formula  system  functional  remark  classical capture barrier from the configuration-coordinate curves (electron capture at charge -2) [eV]  Marcus capture barrier (electron capture at charge -2) [eV]
baddeleyite-type hafnium oxide  Sr_{Hf}-H_{i}, net magnetization 1 μB (q = -2), 0 μB (q = -3)  r2SCAN  one charge is never the lowest (negative U); the pair isn't bound at some charges; one vibration describes it poorly; such barriers missed their lab check, and real ones can be far lower  0.02  0.07